First-principles data

Formula; Symmetry; Case; Method; Remark; Result
a shorted capacitor of polar (Pca21) Hf0.5Zr0.5O2 (001) between Mo(110) electrodes; -; 8 cation planes thick, ordered alloy, bcc Mo strained to fit the film, abrupt single-domain model, polarization counted from cubic fluorite, with 1 O added for each outermost cation at its top interface, polarized away from the top interface; r2SCAN+rVV10; the same calculation in HSE06 missed its lab check; "electron barrier (interface that the polarization points away from) 1.95 eV; electron barrier (interface that the polarization points toward) 1.39 eV; hole barrier (interface that the polarization points away from) 2.65 eV; hole barrier (interface that the polarization points toward) 3.20 eV"
aqueous Si-Cl bond hydrolysis in the halogen-etched Si model cluster Si(SiH3)3-Cl; -; model with 3 extra explicit waters, reacting associatively in pure water; DLPNO-CCSD(T)/CBS//B3LYP-D4 plus ωB97M-V/SMD solvation; "this method missed its lab check; no saddle was found, so a constrained structure stands in for it"; Gibbs energy of the first transition state relative to the separated reactants (Si-O forms, 25 °C) 26.9 kJ/mol
HfZrO4; Pc, #7; N_i defect, atomically ordered alloy, minimum-energy site along the migration pathway; HSE06; "a rival form or path lies close; not checked against measurements"; "lowest principal value of the elastic dipole (positive if it expands the crystal) (charge -3, Fermi level at the valence band top) 3.3 eV; middle principal value of the elastic dipole (positive if it expands the crystal) (charge -3, Fermi level at the valence band top) 14.2 eV; highest principal value of the elastic dipole (positive if it expands the crystal) (charge -3, Fermi level at the valence band top) 25.4 eV"
zinc blende GaN doped with 50% Er on the cation sites; -; zero stress, one Ga24Er24N48 special quasirandom structure (SQS); PBEsol; not checked against measurements; lattice constant a 4.836 Å
monoclinic (P21/c) ZrO2 with S on 6.25% of the anion sites; -; Zr32O60S4 supercell, zero stress; r2SCAN+rVV10; not checked against measurements; "shortest edge of the pseudocubic cell 5.184 Å; middle edge of the pseudocubic cell 5.229 Å; longest edge of the pseudocubic cell 5.319 Å"
diffusion of the Ti vacancy along the coincidence interface of C54 TiSi2(001) with Ru(0001); -; matched at 1:3 surface cells, rotated by 29.9°, Ru strained by 2% and 1.4%, with a the shortest axis and c the longest; r²SCAN; "this method missed its lab check; an idealized interface"; segregation energy from the same defect in bulk TiSi2 (negative if bound) -1.15 eV
Cu(100), with half a layer of Cl in fourfold hollows (c(2×2)); -; (dimethylamino)trimethylsilane adsorbed, 1.01 nm² cell; RPBE//r2SCAN+rVV10; not checked against measurements; molecular adsorption energy (negative if bound) 0.35 eV
gas-phase dissociation Ge(CH2tBu)Cl3 → Ge(CH2tBu)Cl2 + Cl; -; -; B2GP-PLYP-D3(BJ)//ωB97X-D3(BJ); not checked against measurements; bond dissociation energy at 0 K 3.95 eV
α-Al2O3; R-3c, #167; Sn_Al defect, -1 charge state, 1 × 10²⁰ defects per cm³, excluding phonon scattering by free carriers; PBEsol (partly with r2SCAN force constants) + T-matrix and Boltzmann transport; the same calculation in r2SCAN missed its lab check on dopants that give free carriers; "mean phonon-defect scattering rate from the mass change alone (2 THz) 1.3 ns⁻¹; mean phonon-defect scattering rate from the mass change alone (3 THz) 12 ns⁻¹; mean phonon-defect scattering rate from the mass change alone (4 THz) 120 ns⁻¹; mean phonon-defect scattering rate from the mass change alone (6 THz) 120 ns⁻¹; mean phonon-defect scattering rate from the mass change alone (8 THz) 72 ns⁻¹; mean phonon-defect scattering rate from the mass change alone (12 THz) 39 ns⁻¹"
GaN; -; F_N defect, M_tot = 0 μ_B at q = +2, M_tot = 1 μ_B at q = +1; HISS; "one charge is never the lowest (negative U); one vibration describes it poorly; from an extrapolated curve; such values missed their lab check"; Huang Rhys factor (charge +1, from the geometry of charge +2) 35
O vacancy near the SiO2/4H-SiC(1-100) interface; -; site in the amorphous SiO2 film, 1.2 Å off interface 2, CN = 2 (Si); TASK; "one site in one model; the same calculation in HSE06 missed its lab check"; effective correlation energy U (charge +1) -0.14 eV
GaF3(01-12) at its fivefold site; -; reaction Ga* + 3 F* + CH3OH(g) → Ga vacancy + GaF2(OCH3)(g) + HF(g) at a top Ga atom (originally bonded to 5 F), 2.01 nm² surface cell; rev-vdW-DF2//r2SCAN+rVV10; r2SCAN+rVV10 missed its lab check on which materials etch; overall reaction energy per atom removed 3.91 eV